{"compound": "amorphous In-Ga-Zn oxide (In:Ga:Zn = 4:1:1)", "system": "O atom (bonded to 2 In and 1 Ga; 3.10 Å from the defect) at an O vacancy (charge 0; the missing O was bonded to 3 In and 1 Zn; nearest metals In at 1.9 Å, In at 2.2 Å, Zn at 2.5 Å, In at 2.6 Å and Ga at 3.2 Å)", "method": "DFT-r2SCAN", "remark": "not checked against measurements; a learned potential made the glass; with the core hole its sign may differ", "initial-state chemical shift of the O 1s binding energy from its mean in the defect-free film [eV]": 0.10, "initial-state O 1s core-level binding energy shift relative to the same atom in the defect-free structure [eV]": 0.03}
{"compound": "amorphous In-Zn-O with In:Zn = 1:2", "system": "O atom (bonded to 2 In and 2 Zn; to 2 In and 3 Zn without the defect; 2.68 Å from the defect) at interstitial H (charge -1; as a hydroxyl; nearest metals Zn at 2.4 Å, Zn at 2.5 Å, In at 2.9 Å, Zn at 3.0 Å and In at 3.1 Å)", "method": "DFT-r2SCAN", "remark": "not checked against measurements; a learned potential made the glass; it may ionize in a larger cell; metals trap two of the electrons, and in HSE06 such forms are almost never as stable as charge +1; includes a lasting rearrangement of the glass; without the cell's charged background, about 0.2 eV higher per unit of positive charge; with the core hole its sign may differ", "initial-state chemical shift of the O 1s binding energy from its mean in the defect-free film [eV]": -0.13, "initial-state O 1s core-level binding energy shift relative to the same atom in the defect-free structure [eV]": -0.05}
{"compound": "amorphous InGaZnO_x (In/Ga/Zn molar ratio 3/2/1)", "system": "O atom (bonded to 2 In and 2 Ga; 3.54 Å from the defect) at an O vacancy holding two H (charge 0; as two H on metals; the missing O was bonded to 1 In and 2 Ga; nearest metals Ga at 2.1 Å, In at 2.1 Å, Ga at 2.4 Å, Ga at 3.2 Å and In at 3.7 Å)", "method": "DFT-r2SCAN", "remark": "not checked against measurements; a learned potential made the glass; with the core hole its sign may differ", "initial-state chemical shift of the O 1s binding energy from its mean in the defect-free film [eV]": 0.55, "initial-state O 1s core-level binding energy shift relative to the same atom in the defect-free structure [eV]": 0.08}
{"compound": "amorphous In-Ga-Zn oxide (In:Ga:Zn = 1:1:2)", "system": "O atom (bonded to 2 In, 1 Ga and 1 Zn; 3.65 Å from the defect) at interstitial H (charge -1; as H on metal; nearest metals Ga at 1.6 Å, In at 2.2 Å, Zn at 2.6 Å, Zn at 2.7 Å and Ga at 3.6 Å)", "method": "DFT-r2SCAN", "remark": "not checked against measurements; a learned potential made the glass; usually not the lowest form at this charge; includes a lasting rearrangement of the glass; without the cell's charged background, about 0.2 eV higher per unit of positive charge; with the core hole its sign may differ", "initial-state chemical shift of the O 1s binding energy from its mean in the defect-free film [eV]": 0.15, "initial-state O 1s core-level binding energy shift relative to the same atom in the defect-free structure [eV]": 0.16}
{"compound": "amorphous Ga-Zn oxide (Ga:Zn = 1:5)", "system": "O atom (bonded to 4 Zn; 3.15 Å from the defect) at an O vacancy holding one H (charge -1; as H on metal; the missing O was bonded to 5 Zn; nearest metals Zn at 2.0 Å, Zn at 2.0 Å, Zn at 2.2 Å, Zn at 2.4 Å and Zn at 2.5 Å)", "method": "DFT-r2SCAN", "remark": "not checked against measurements; a learned potential made the glass; it may ionize in a larger cell; metals trap two of the electrons, and in HSE06 such forms are almost never as stable as charge +1; without the cell's charged background, about 0.2 eV higher per unit of positive charge; with the core hole its sign may differ", "initial-state chemical shift of the O 1s binding energy from its mean in the defect-free film [eV]": -0.40, "initial-state O 1s core-level binding energy shift relative to the same atom in the defect-free structure [eV]": 0.14}
{"compound": "amorphous In-Ga-O with In:Ga = 1:2", "system": "O atom (bonded to 4 Ga; 2.73 Å from the defect) at an O vacancy (charge +2; the missing O was bonded to 1 In and 2 Ga; nearest metals Ga at 1.7 Å, Ga at 2.0 Å, In at 2.5 Å, Ga at 3.0 Å and Ga at 3.0 Å)", "method": "DFT-r2SCAN", "remark": "not checked against measurements; a learned potential made the glass; without the cell's charged background, about 0.2 eV higher per unit of positive charge; with the core hole its sign may differ", "initial-state chemical shift of the O 1s binding energy from its mean in the defect-free film [eV]": 0.68, "initial-state O 1s core-level binding energy shift relative to the same atom in the defect-free structure [eV]": 0.16}
{"compound": "amorphous InGaZnO_x (In/Ga/Zn molar ratio 1/1/4)", "system": "O atom (bonded to 4 Zn; 3.89 Å from the defect) at interstitial H (charge -1; as H on metal; nearest metals Zn at 1.8 Å, Ga at 1.8 Å, Zn at 2.2 Å, Zn at 2.5 Å and Zn at 2.7 Å)", "method": "DFT-r2SCAN", "remark": "not checked against measurements; a learned potential made the glass; usually not the lowest form at this charge; without the cell's charged background, about 0.2 eV higher per unit of positive charge; with the core hole its sign may differ", "initial-state chemical shift of the O 1s binding energy from its mean in the defect-free film [eV]": 0.04, "initial-state O 1s core-level binding energy shift relative to the same atom in the defect-free structure [eV]": -0.03}
{"compound": "amorphous In-Ga-Zn oxide (In:Ga:Zn = 2:1:3)", "system": "O atom (bonded to 1 In and 2 Ga; 3.31 Å from the defect) at interstitial H (charge -1; as a hydroxyl; nearest metals Zn at 2.3 Å, Zn at 2.4 Å, Ga at 2.7 Å, Zn at 2.9 Å and Ga at 3.0 Å)", "method": "DFT-r2SCAN", "remark": "not checked against measurements; a learned potential made the glass; it may ionize in a larger cell; metals trap two of the electrons, and in HSE06 such forms are almost never as stable as charge +1; without the cell's charged background, about 0.2 eV higher per unit of positive charge; with the core hole its sign may differ", "initial-state chemical shift of the O 1s binding energy from its mean in the defect-free film [eV]": 0.25, "initial-state O 1s core-level binding energy shift relative to the same atom in the defect-free structure [eV]": -0.03}
{"compound": "amorphous In-Zn-O with In:Zn = 5:1", "system": "O atom (bonded to 4 In; 3.61 Å from the defect) at an O vacancy (charge +2; the missing O was bonded to 4 In; nearest metals In at 2.1 Å, In at 2.4 Å, In at 2.6 Å, In at 3.1 Å and In at 3.1 Å)", "method": "DFT-r2SCAN", "remark": "not checked against measurements; a learned potential made the glass; without the cell's charged background, about 0.2 eV higher per unit of positive charge; with the core hole its sign may differ", "initial-state chemical shift of the O 1s binding energy from its mean in the defect-free film [eV]": 0.53, "initial-state O 1s core-level binding energy shift relative to the same atom in the defect-free structure [eV]": 0.34}
{"compound": "amorphous In-Zn-O with In:Zn = 1:3", "system": "O atom (bonded to 2 In and 2 Zn; 3.83 Å from the defect) at an O vacancy (charge +2; the missing O was bonded to 4 Zn; nearest metals Zn at 1.9 Å, Zn at 2.1 Å, Zn at 2.4 Å, Zn at 2.9 Å and Zn at 2.9 Å)", "method": "DFT-r2SCAN", "remark": "not checked against measurements; a learned potential made the glass; without the cell's charged background, about 0.2 eV higher per unit of positive charge; with the core hole its sign may differ", "initial-state chemical shift of the O 1s binding energy from its mean in the defect-free film [eV]": 0.14, "initial-state O 1s core-level binding energy shift relative to the same atom in the defect-free structure [eV]": 0.09}
{"compound": "amorphous Ga-Zn-O with Ga:Zn = 1:1", "system": "O atom (bonded to 1 Ga and 2 Zn; 3.88 Å from the defect) at interstitial H (charge +1; as a hydroxyl; nearest metals Zn at 2.5 Å, Ga at 2.5 Å, Ga at 2.5 Å, Ga at 2.6 Å and Zn at 2.8 Å)", "method": "DFT-r2SCAN", "remark": "not checked against measurements; a learned potential made the glass; includes a lasting rearrangement of the glass; without the cell's charged background, about 0.2 eV higher per unit of positive charge; with the core hole its sign may differ", "initial-state chemical shift of the O 1s binding energy from its mean in the defect-free film [eV]": -0.53, "initial-state O 1s core-level binding energy shift relative to the same atom in the defect-free structure [eV]": -0.04}
{"compound": "amorphous In-Zn-O with In:Zn = 1:1", "system": "O atom (bonded to 2 In and 2 Zn; to 1 In and 3 Zn without the defect; 2.54 Å from the defect) at interstitial H (charge -1; as a hydroxyl; nearest metals Zn at 2.3 Å, In at 2.5 Å, Zn at 2.5 Å, Zn at 2.7 Å and In at 3.0 Å)", "method": "DFT-r2SCAN", "remark": "not checked against measurements; a learned potential made the glass; it may ionize in a larger cell; metals trap two of the electrons, and in HSE06 such forms are almost never as stable as charge +1; includes a lasting rearrangement of the glass; without the cell's charged background, about 0.2 eV higher per unit of positive charge; with the core hole its sign may differ", "initial-state chemical shift of the O 1s binding energy from its mean in the defect-free film [eV]": 0.24, "initial-state O 1s core-level binding energy shift relative to the same atom in the defect-free structure [eV]": -0.10}
{"compound": "amorphous In-Zn oxide (In:Zn = 2:1)", "system": "O atom (bonded to 1 In and 3 Zn; 2.77 Å from the defect) at interstitial H (charge +1; as a hydroxyl; nearest metals In at 2.6 Å, In at 2.6 Å, In at 2.7 Å, Zn at 2.8 Å and Zn at 2.9 Å)", "method": "DFT-r2SCAN", "remark": "not checked against measurements; a learned potential made the glass; without the cell's charged background, about 0.2 eV higher per unit of positive charge; with the core hole its sign may differ", "initial-state chemical shift of the O 1s binding energy from its mean in the defect-free film [eV]": 0.57, "initial-state O 1s core-level binding energy shift relative to the same atom in the defect-free structure [eV]": 0.12}
{"compound": "Ga2O3 (amorphous)", "system": "O atom (bonded to 3 Ga; 3.33 Å from the defect) at an O vacancy holding one H (charge +1; as H on metal; the missing O was bonded to 3 Ga; nearest metals Ga at 1.9 Å, Ga at 2.0 Å, Ga at 2.4 Å, Ga at 2.8 Å and Ga at 3.6 Å)", "method": "DFT-r2SCAN", "remark": "not checked against measurements; a learned potential made the glass; without the cell's charged background, about 0.2 eV higher per unit of positive charge; with the core hole its sign may differ", "initial-state chemical shift of the O 1s binding energy from its mean in the defect-free film [eV]": 0.56, "initial-state O 1s core-level binding energy shift relative to the same atom in the defect-free structure [eV]": 0.03}
{"compound": "amorphous In-Ga oxide (In:Ga = 2:1)", "system": "O atom (bonded to 4 In; 3.60 Å from the defect) at an O vacancy (charge 0; the missing O was bonded to 2 In and 1 Ga; nearest metals Ga at 1.5 Å, In at 1.9 Å, In at 2.4 Å, In at 3.2 Å and Ga at 3.3 Å)", "method": "DFT-r2SCAN", "remark": "not checked against measurements; a learned potential made the glass; with the core hole its sign may differ", "initial-state chemical shift of the O 1s binding energy from its mean in the defect-free film [eV]": -0.58, "initial-state O 1s core-level binding energy shift relative to the same atom in the defect-free structure [eV]": 0.00}
{"compound": "amorphous In-Ga-Zn oxide (In:Ga:Zn = 3:1:1)", "system": "O atom (bonded to 2 In and 2 Zn; to 2 In, 1 Ga and 2 Zn without the defect; 2.66 Å from the defect) at an O vacancy (charge +2; the missing O was bonded to 2 In and 2 Zn; nearest metals Zn at 2.2 Å, In at 2.5 Å, Zn at 2.6 Å, In at 2.7 Å and Zn at 3.6 Å)", "method": "DFT-r2SCAN", "remark": "not checked against measurements; a learned potential made the glass; without the cell's charged background, about 0.2 eV higher per unit of positive charge; with the core hole its sign may differ", "initial-state chemical shift of the O 1s binding energy from its mean in the defect-free film [eV]": 0.15, "initial-state O 1s core-level binding energy shift relative to the same atom in the defect-free structure [eV]": 0.35}